Simulation summary

We ran r2SCAN+rVV10, harmonic on HgZnTeSe [R3m] (element: Hg) and found that its 1D u_rms(Hg) at 298 K (r2SCAN) is 0.191 Å.
We ran r2SCAN on V2Cr2C3 [Cmcm] and found that its shear modulus μ is 155 GPa and its E-modulus is 382 GPa.
We ran DD-RSH-CAM with spin-orbit coupling on AsS2 [C2/m] and found that its calculated E_gap is 1.59 eV.
When sulvanite Cu3NbTe4 is calculated with r2SCAN, the a-axis lattice thermal conductivity at 300 K (r2SCAN, phonon BTE) is 5.01 W m-1 K-1, the lattice thermal conductivity along the b axis at 300 K (BTE, r2SCAN) is 5.01 W m-1 K-1, the κL,c(300 K) from DFT (r2SCAN) + phonon BTE is 5.01 W m-1 K-1, the MFP below which phonons contribute 50% of κ_lat at 300 K (r²SCAN, BTE) is 82.4 nm, the mean κ_lat at 300 K with no phonon–isotope scattering (r2SCAN phonon BTE) is 5.09 W m-1 K-1 and the fractional four-phonon contribution to the inverse lifetime of heat-carrying phonons at 300 K from Boltzmann transport theory at the r2SCAN level is 8.5 %.
When the (111) surface of WF6 [Pnma] is calculated with r2SCAN+rVV10, the E_surf is 0.13 J m⁻².
When Hf5Bi4 [P63/mcm] is calculated with r2SCAN, the compression modulus is 101 GPa.
When ZnO [P63mc] (temperature: 300) is calculated with Boltzmann equation in PET-MAD, on a structure that the potential relaxed and DFT didn't, the proportion of lattice thermal conductivity due to interband phonon tunnelling at 300 K (Boltzmann transport, machine-learned interatomic potential) is 0.24 %, the relative weight of the four-phonon channel in the scattering of phonons that carry heat, from MLIP-based Boltzmann transport at 300 K is 14.9 %, the MFP below which phonons contribute 50% of κ_lat at 300 K (ML potential, BTE) is 132.0 nm, the phonon thermal conductivity along a at 300 K from the BTE with MLIP force constants is 49.64 W m-1 K-1, the lattice contribution to the thermal conductivity along b at 300 K (Boltzmann transport, ML interatomic potential) is 49.64 W m-1 K-1 and the c-axis κ_lat at 300 K from Boltzmann transport with a machine-learned force field is 63.14 W m-1 K-1. Experimentally, ZnO (wurtzite, P63mc) has a thermal conductivity of 60 W/(m K) (in the basal plane) and a thermal conductivity of 69 W/(m K) (along c).
We ran G₀W₀@r2SCAN on GaCl2 [Pnna] and found that its electron energy at the onset of rapid impact ionization from G0W0 is 8.65 eV, its calculated G₀W₀ QP energy gap taken as input to the ionization rates is 7.00 eV, its hole energy at the onset of rapid impact ionization from G₀W₀ is 13.2 eV and its G_0W_0 lifetime τe at E − E_CBM = 15 eV is 1.04 fs.
When Ba2BiIrO6 [R-3] is calculated with r2SCAN, the calculated direct band gap is 0.25 eV.
When TlHo5Te4 [I4/m] is calculated with r2SCAN (remark: 4f moments left out), the net magnetic moment μ is 0.00 μB/atom.
We ran r2SCAN+rVV10 on the (105) surface of Cu2HgSiS4 [I-42m] and found that its E_surf is 0.64 J m⁻².
We ran r2SCAN+rVV10 on NaBiTe2 [R-3m] and found that its compression modulus is 32 GPa.
When LuZn3P3 [P63/mmc] is calculated with HSE06, the net magnetic moment μ is 0.00 μB/atom.
When Sr6ScGa(BO3)6 [R-3] (temperature: 300, mass of: Sc, mass: 88.9) is calculated with Boltzmann equation in r2SCAN, with Sc's mass set to 88.9, the average lattice thermal conductivity at 300 K (BTE, r2SCAN) with the atomic mass of one element changed is 2.76 W m-1 K-1, the largest principal value of the r2SCAN BTE lattice thermal conductivity tensor at 300 K with the mass of one element artificially altered is 3.16 W m-1 K-1, the r2SCAN BTE phonon thermal conductivity κph in the direction of poorest heat conduction at 300 K, with one element assigned a different mass is 2.55 W m-1 K-1, the ratio of κph along the most conductive direction to that along the least conductive at 300 K with one element assigned a different mass (Boltzmann transport, r²SCAN meta-GGA) is 1.24, the κ_lat (avg., isotopically pure, 300 K, r2SCAN-BTE, mass of one element modified) is 2.77 W m-1 K-1 and the average phonon linewidth-to-frequency ratio at 300 K from the r2SCAN Boltzmann transport equation with the mass of one element modified is 2.23 %.
When NaY2RuO6 [P21/c] is calculated with r2SCAN, the compression modulus is 122 GPa.
When the Ba6PtCu(102) surface [Amm2] is calculated with r2SCAN (remark: perhaps lowered by a distortion), the E_surf is 0.31 J m⁻².
When Cu3Co3Te2O12 [I213] is calculated with r2SCAN+U with independent particles and r2SCAN+U's gap, at long wavelengths, the zero-frequency birefringence at the independent-particle level is 0.011 and the zero-frequency IPA refractive index n(0) is 2.20.
When ZrTiC [C2/m] is calculated with r2SCAN, the compression modulus is 128 GPa.
When ScInS3 [Cmc21] is calculated with derived from perturbation theory for the dielectric response (r2SCAN), the greatest of the three principal refractive indices is 2.64 and the average transverse effective charge of indium is 2.80 e.
When Ti3Se [Cmcm] is calculated with r2SCAN, the ρph(300 K) along the best-conducting direction (r2SCAN, SOC-corrected where applicable) is 84.09 μΩ cm.
When BaSrZrNbO6 [F-43m] is calculated with r2SCAN, for the best-conducting or the mean polarisation, the energy ħω_pl of the lowest plasma resonance (highest-conductivity or mean polarisation) is 1.64 eV.
We ran self-consistent phonons (a learned potential corrected by r2SCAN+rVV10, on DFT's structure as the potential relaxed it when warm) on SiSeS [C2/m] (temperature: 300) and found that its minimum T with no imaginary phonon modes (SCPH + r²SCAN-corrected MLIP) is 0.0 K and its σ^A (300 K, SCPH, r2SCAN-corrected MLIP, no zero-point motion) is 0.21.
When CaPr2 [I4/mmm] is calculated with r2SCAN (remark: 4f moments left out; the magnetic order is undecided), the net magnetic moment μ is 0.02 μB/atom.
When VSiO4 [I41/amd] is calculated with HSE06, the calculated E_gap is 2.74 eV.
When LiMgAsO4 [Pnma] is calculated with r2SCAN+U, the compression modulus is 88 GPa.
We ran r2SCAN+U with independent particles and r2SCAN+U's gap on Mg8V5O16 [P1] and found that its variation of the optical absorption onset with polarisation is 0.25 eV, its high-frequency dielectric constant ε∞ in the independent-particle approximation is 4.89, its absorption coefficient at 589 nm is 0.89 per μm and its maximum theoretical power conversion efficiency (PCE) of a solar absorber layer 30 nm thick is 2.8 %.
When Y5Ge3 [P63/mcm] is calculated with r2SCAN, the ρ is 5.46 g/cm^3, the E_hull (compound itself excluded from the hull) is -41 meV per atom, the cohesive energy per atom is 4.97 eV/atom and the D(EF) is 0.48 per eV per atom. Experimentally, it has a density of 5.57 g/cm³ (Mn5Si3 type, X-ray diffraction).
We ran DD-RSH-CAM with spin-orbit coupling on ZnInAsTe [R3m] and found that its calculated energy by which the lowest direct gap exceeds the band gap with the DD-RSH-CAM functional is 0.00 eV.
We ran r2SCAN on ScPdGe [P-62m] and found that its ⟨ε2^inter⟩ (λ = 800–2500 nm) is 19.9, its average 700–1350 nm optical absorption per particle volume for a small spherical nanoparticle in water is 7.3 μm² per μm³ and its average 400–700 nm optical absorption per particle volume for a small spherical nanoparticle in water is 15.1 μm² per μm³.
We ran r2SCAN, with independent particles on CrB-type SrSi [Cmcm] and found that its Im(ñ) of the film at 365 nm is 2.26 and its optical constant n of the film at a wavelength of 365 nm is 2.85.
We ran r2SCAN on the SrGa3Ge(100) surface [I4mm] and found that its work function Φ is 3.76 eV.
We ran r2SCAN+rVV10 on TiTe3 [P21/m] and found that its V/N is 27.2 Å³ per atom.